First-principles data

Q: What does r2SCAN meta-GGA give for Nd2Ga2Sb(10-17) [R-3m, No. 166]?
A: The WF is 3.8 eV.

Q: What does r2SCAN meta-GGA give for Ag2MoO4 [P-1, No. 2]?
A: The STH level depth is 0.48 eV and the energy gain upon hole self-trapping is 0.184 eV.

Task: estimate the band alignment in G0W0 (on r2SCAN's bands) result for Sc2TeS2(011) [Immm, No. 71].
Answer: ionization energy (G0W0) 6.31 eV and one-shot GW electron affinity at the most stable facet 4.30 eV

Q: What does r2SCAN+rVV10 give for Sn5Te6 [R-3m, No. 166]?
A: The mass per unit volume is 6.42 g cm⁻³, the E_compound − E_competing phases is -4 meV atom⁻¹, the cohesive energy is 3.17 eV/atom and the density of states at the Fermi level is 0.43 per eV per atom.

Task: estimate the r2SCAN meta-GGA result for ScZn2Ge [P4/mmm].
Answer: specific surface energy of the easiest face in its most favourable termination 0.81 J/m2

Q: What does a photodiode's simulation (drift-diffusion, with HSE06's gap and AMSET on r2SCAN's bands) give for Cd3ZnSe4 [P-43m, No. 215] (wavelength: 450, thickness: 1000, diameter: 30, bias: 2, gap: HSE06, bands: semilocal)?
A: The bandwidth (BW) as a photodiode is 26.90 GHz, the quantum efficiency under 450 nm illumination is 100 %, the efficiency-bandwidth product is 26.90 GHz and the J_sat is 2232.3 A/cm².

Task: estimate the r2SCAN meta-GGA result for ScCu2(211) [I4/mmm, No. 139].
Answer: WF 3.4 eV

As measured, TiNiSn (F-43m) has a shear modulus of 67.5 GPa (half-Heusler, isotropic polycrystal, printed as c44, RUS) and a Young's modulus of 171.6 GPa (half-Heusler, polycrystal, hot-pressed, RUS).
Task: estimate the r2SCAN+rVV10 result for half-Heusler TiNiSn.
Answer: rigidity modulus 78 GPa and elastic modulus (E) 198 GPa

Task: estimate the HSE06 hybrid DFT result for Sr3WO6 [R-3, No. 148].
Answer: computed min. direct gap 4.75 eV and computed E_g^SOC 4.70 eV

Q: What does HSE06 hybrid DFT give for MgGaAlO4 [P4122, No. 91]?
A: The computed min. direct gap is 5.60 eV.

Task: estimate the r2SCAN meta-GGA result for Pd5B(100) [P21/c, No. 14].
Answer: surface energy per unit area 1.7 J/m2

Task: estimate the r2SCAN with the RPA's correction result for a neutral Pt vacancy in YPt5Si [P4/mmm].
Answer: RPA-corrected E_f(V_Pt) 1.52 eV

Q: What does G0W0 from r2SCAN give for CaGeF6 [Fm-3m, No. 225]?
A: The computed G0W0 band gap is 11.87 eV.

Q: What does r2SCAN meta-GGA give for Ca3Ag2Cl8 [C2/m, No. 12]?
A: The net magnetization is 0.0 μB/atom.

Q: What does r2SCAN0 give for Ba8Zr7VO24 [I4/mmm, No. 139]?
A: The formation energy per atom is -3.6 eV/atom.

Task: estimate the r2SCAN+rVV10 result for Ag3BiTe4 [P2/m, No. 10].
Answer: mass per unit volume 7.53 g cm⁻³, E_compound − E_competing phases 73 meV atom⁻¹, cohesive energy 2.82 eV/atom and density of states at the Fermi level 0.04 per eV per atom

Task: estimate the r2SCAN meta-GGA result for MgFeIr [Cmcm, No. 63].
Answer: compression modulus 149 GPa

Q: What does r2SCAN meta-GGA give for Hg3SbO4(BO3) [Pna21, No. 33]?
A: The electronic dielectric permittivity ε_el (r2SCAN meta-GGA) is 4.72.

Task: estimate the r2SCAN meta-GGA result for Nb25S48 [Cm, No. 8].
Answer: rigidity modulus 32 GPa and elastic modulus (E) 77 GPa

Task: estimate the r2SCAN meta-GGA result for Ga7MoSi8O28(10-1) [P1, No. 1].
Answer: surface energy per unit area 1.1 J/m2

Q: What does r2SCAN meta-GGA give for interstitial Mg in monoclinic ZrO2 [P21/c]?
A: The binding energy of a single interstitial Mg atom is -3.01 eV, the insertion voltage for a single Mg atom is -1.50 V, the relaxation volume of one Mg interstitial is 9.0 Å³ and the change in total cell magnetisation on addition of one magnesium atom is 0.00 μ_B.

Task: estimate the HSE06 hybrid DFT result for CuBeGaSe3 [Cc, No. 9].
Answer: formation energy per atom -0.7 eV/atom

Q: What does r2SCAN meta-GGA give for brannerite-type MnV2O6?
A: The compression modulus is 74 GPa.

Q: What does HSE06 hybrid DFT give for Ba2As2O7 [P-1, No. 2]?
A: The computed energy band gap is 5.6 eV.

Q: What does mBJ give for hexagonal Gd2O2S [P-3m1]?
A: The computed minimum direct gap minus fundamental gap with the modified Becke–Johnson potential is 0.06 eV.

Task: estimate the r2SCAN meta-GGA result for YCoAl2(130) [Cmcm, No. 63] (non-spin-polarized).
Answer: surface energy per unit area 1.5 J/m2

Q: What does r2SCAN meta-GGA give for Cd3ZnS4 [Pmn21]?
A: The average volume per atom is 24 A^3/atom.

Q: What does RPBE give for Ir2ZnSi(102) [P4/mmm, No. 123]?
A: The hydrogen adsorption energy calculated with the RPBE functional is -0.55 eV, the RPBE adsorption energy of OH is -0.18 eV and the RPBE adsorption energy of H relative to that of OH is -0.37 eV.

Task: estimate the r2SCAN, without spin-orbit coupling, at 300 K result for MgBeTe2 [I-42d, No. 122].
Answer: DOS effective mass of electrons m_de 0.39 m_e and valence-band DOS effective mass 1.11 m_e

Q: What does the study of adsorption in BEEF-vdW (on RPBE's structures) give for Hf6NiSb2(10-10) [P-62m, No. 189] (slab: large)?
A: The BEEF-vdW error estimate for E_ads(O) is 0.33 eV.

Task: estimate the an optimally tuned hybrid (PBE-based, with a spin-orbit correction) result for CaPbTe2 [R-3m].
Answer: min. direct gap minus E_g (optimally tuned hybrid DFT) 0.00 eV

Task: estimate the r2SCAN meta-GGA result for Sr5Sn3 [I4/mcm, No. 140].
Answer: formation energy per atom -0.8 eV/atom